Calculated properties

ZrSn4S10 (C2/m) | EV93 | hole effective mass mh* harmonically averaged over directions 0.811 m_0
Li2PbGeS3Se (Cm) | r2SCAN (remark: doubtful) | hole effective mass mh* harmonically averaged over directions 0.777 m_0
TeP2O6F2 (P-3) | rev-vdW-DF2 | hole effective mass mh* harmonically averaged over directions 3.199 m_0
Sr2Ca6Si3Ge (Pm) | r2SCAN | hole effective mass mh* harmonically averaged over directions 0.502 m_0 | energy relative to the composition-weighted average of SrCa3Ge2 and SrCa3Si2 in their Pmc21 forms -0.235 meV/atom
ordered HfS1.5Se0.5 (Pm), two-dimensional (2D) nanosheet, 2-layer-thick film | rVV10 | hole effective mass mh* harmonically averaged over directions 0.238 m_0
Ba2PdSe (R-3m) | PBEsol | hole effective mass mh* harmonically averaged over directions 0.332 m_0 | polycrystalline shear modulus in the Voigt-Reuss-Hill approximation 17.75 GPa | modulus of elasticity (Hill average) 45.55 GPa | elastic modulus C11 56.84 GPa | elastic modulus C12 20.30 GPa
Cs2ZrCl4Br2 (C2/m) | HSEsol (remark: doubtful) | hole effective mass mh* harmonically averaged over directions 3.123 m_0
PdTl2Br4Cl2 (I4/mmm) | r2SCAN (remark: doubtful) | hole effective mass mh* harmonically averaged over directions 1.050 m_0
Sr2Ag4Te3S (Amm2) | BEEF-vdW (remark: doubtful) | hole effective mass mh* harmonically averaged over directions 0.591 m_0
Sn2Ge8Se3S3Te4 (Amm2) | r2SCAN (remark: doubtful: the gap is so narrow that the bands may be inverted) | hole effective mass mh* harmonically averaged over directions 0.146 m_0
Ca4Pb6As6O24BrCl (P-3) | HSE06 (remark: doubtful) | hole effective mass mh* harmonically averaged over directions 1.838 m_0
HgNO3I (Pnma), two-dimensional (2D) nanosheet, 1 layer thick | LDA | hole effective mass mh* harmonically averaged over directions 2.869 m_0
ordered GaP0.5As0.5 (Pmc21) | r2SCAN | hole effective mass mh* harmonically averaged over directions 0.224 m_0
Zn3SnSi2O9 (C2) | mBJ (remark: doubtful) | hole effective mass mh* harmonically averaged over directions 2.352 m_0
La4SnPbO10 (P2/m) | r2SCAN | hole effective mass mh* harmonically averaged over directions 1.871 m_0 | polycrystalline shear modulus in the Voigt-Reuss-Hill approximation 65.48 GPa | modulus of elasticity (Hill average) 171.9 GPa | energy relative to the composition-weighted average of La2SnO5 and La2PbO5 in their Pbam forms 2.012 meV/atom | Poisson's ratio νH in the Hill approximation 0.313 | polycrystalline P-wave velocity 5.558 km s⁻¹
In3GaSe3S (Pm), two-dimensional (2D) nanosheet, 1 layer thick | LDA | hole effective mass mh* harmonically averaged over directions 3.600 m_0
scandium oxybromide (ScOBr) (Pmmn) | r²SCAN+D3(BJ)-ATM | hole effective mass mh* harmonically averaged over directions 1.599 m_0
Pb3S2Br2 (C2/m) | LDA | hole effective mass mh* harmonically averaged over directions 0.356 m_0
Nb2Co2SiGe (P-4m2) | LDA (remark: doubtful) | hole effective mass mh* harmonically averaged over directions 0.549 m_0
ordered MoSe0.5Te1.5 (C2/m) | r²SCAN+rVV10 | hole effective mass mh* harmonically averaged over directions 1.928 m_0
Ca4TeSF4 (Cmmm) | PBEsol (remark: doubtful: it relaxed to a cell whose proportions differ from the given one's by over 8%) | hole effective mass mh* harmonically averaged over directions 0.666 m_0 | polycrystalline shear modulus in the Voigt-Reuss-Hill approximation 26.19 GPa | modulus of elasticity (Hill average) 69.08 GPa | maximum phonon frequency at Γ (simulation cell) 379.2 cm^-1 | energy relative to the composition-weighted average of Ca2TeF2 and Ca2SF2 in their I4/mmm forms 22.04 meV/atom | Poisson's ratio νH in the Hill approximation 0.319
Cd3Zn2Te3Se2 (Cm) | r2SCAN | hole effective mass mh* harmonically averaged over directions 0.231 m_0 | polycrystalline shear modulus in the Voigt-Reuss-Hill approximation 18.21 GPa | modulus of elasticity (Hill average) 48.48 GPa | energy relative to the composition-weighted average of Cd3Zn2Se5 and Cd3Zn2Te5 in their Cm forms 15.86 meV/atom | Poisson's ratio νH in the Hill approximation 0.331 | polycrystalline P-wave velocity 3.579 km s⁻¹
Ga2SiS (I-42d) | HISS (remark: doubtful) | hole effective mass mh* harmonically averaged over directions 0.715 m_0
Mg2Sn3O8 (C2/m) | HSE06 (remark: doubtful) | hole effective mass mh* harmonically averaged over directions 3.020 m_0
Cd4HgS4Se (R3m) | r2SCAN | hole effective mass mh* harmonically averaged over directions 0.286 m_0
Pb3Sn2S3Se2 (I4mm) | GAM | hole effective mass mh* harmonically averaged over directions 0.181 m_0
Al3PAs2 (P63mc) | mBEEF | hole effective mass mh* harmonically averaged over directions 0.366 m_0
ordered HfS0.5Se1.5 (P2/m), two-dimensional (2D) nanosheet, 2-layer-thick film | r²SCAN+D3(BJ) | hole effective mass mh* harmonically averaged over directions 0.209 m_0
MgB2S4 (I4/m) | PBEsol+D3(BJ) | hole effective mass mh* harmonically averaged over directions 0.653 m_0
LiNbSO (C2/m) | r2SCAN (remark: doubtful: the cells may differ in a second way, such as a distortion that only some of them made, so their differences needn't come from the stated change) | hole effective mass mh* harmonically averaged over directions 0.640 m_0
Hf2ZrSnS8 (C2/m), two-dimensional (2D) nanosheet, 3-layer-thick film | BEEF-vdW | hole effective mass mh* harmonically averaged over directions 2.653 m_0
MgBi2Te4 (R-3m), two-dimensional (2D) nanosheet, 2-layer-thick film | r²SCAN+rVV10 | hole effective mass mh* harmonically averaged over directions 1.515 m_0